| Formula | Space group | System | Functional | Result |
|---|---|---|---|---|
| Na2ZnHfSeS3 | No. 8 | - | PET-OMAD-S (machine-learned potential) | min. optical phonon freq. at Γ (imag. as negative) 64.98 cm^-1 |
| NbNi6Ga | No. 123 | - | PBEsol | min. optical phonon freq. at Γ (imag. as negative) 147.9 cm^-1; phonon-limited basal-plane resistivity at room temperature 16.92 uOhm cm; phonon-limited resistivity along the c axis at room temperature 21.84 uOhm cm; electron-phonon coupling parameter 0.080; electronic MFP λ_e (T = 300 K) 24.12 nm |
| ordered Ge0.2Si0.8 | No. 119 | at 1.5 gigapascals | Tersoff (force field) | min. optical phonon freq. at Γ (imag. as negative) 102.0 cm^-1 |
| ZrIrGe | No. 187 | - | MACE-MPA-0 (machine-learned potential) | min. optical phonon freq. at Γ (imag. as negative) 81.54 cm^-1 |
| N | P63/mmc | +1.5% uniaxial strain along [11-20] | LDA | min. optical phonon freq. at Γ (imag. as negative) -64.56 cm^-1 |
| K2HfWO6 | No. 225 | - | PBEsol | min. optical phonon freq. at Γ (imag. as negative) 121.1 cm^-1; ⟨ε_∞⟩ 5.343; directionally averaged long-wavelength refractive index 2.312; n_e − n_o 0.000 |
| Ti | P6/mmm | +2.4% uniaxial strain along [1-100], other dimensions held | GFN1-xTB (tight binding) | min. optical phonon freq. at Γ (imag. as negative) -35.69 cm^-1 |
| Ir2In2B | No. 71 | - | r2SCAN | min. optical phonon freq. at Γ (imag. as negative) 78.97 cm^-1 |